{"compound": "Sc4TiCo5", "space_group": "P4/mmm", "method": "r²SCAN + SOC", "local orbital moment on Ti for spin quantisation along the c axis [μ_B]": -0.015, "Ti orbital moment for magnetization along the a axis [μ_B]": -0.017}
{"compound": "Ca2Ni12P7", "space_group": "P-6", "method": "r2SCAN", "lowest plasmon energy [eV]": 19.10, "width of the hyperbolic frequency range [eV]": 0.00}
{"compound": "film of cubic HfB12(111) on hexagonal BaAgP(0001)", "method": "r²SCAN+rVV10", "interface dipole Δ [eV]": 3.57}
{"compound": "ZrNi5", "space_group": "P6/mmm", "method": "r²SCAN + SOC", "magneto-crystalline anisotropy energy density K_MCA [MJ/m³]": 0.12, "magnetic anisotropy energy (MAE) [meV per magnetic atom]": 0.011, "anisotropy field [T]": 1.2, "magnetic hardness parameter": 1.52, "upper bound on (BH)_max [kJ/m³]": 13}
{"compound": "Ti2IrAu", "space_group": "P4/mmm", "method": "r2SCAN", "velocity of the slowest spin waves [km s⁻¹]": 18}
{"compound": "MnNi5Te", "space_group": "P4/mmm", "method": "r²SCAN + SOC", "magneto-crystalline anisotropy energy density K_MCA [MJ/m³]": -0.18, "magnetic anisotropy energy (MAE) [meV per magnetic atom]": -0.053}
{"compound": "Y4AuTeS2", "space_group": "P2/m", "system": "197Au nuclear gamma resonance (NGR) spectrum", "method": "r2SCAN", "quadrupolar splitting for Au [mm/s]": -3.32, "EFG Vzz (Au) [×10²¹ V/m²]": -31.2, "electric field gradient asymmetry η at the gold nucleus": 0.15}
{"compound": "BaAu2Zn2In", "space_group": "P-3m1", "method": "r2SCAN", "EFG Vzz (Au) [×10²¹ V/m²]": 14.3, "electric field gradient asymmetry η at the gold nucleus": 0.00}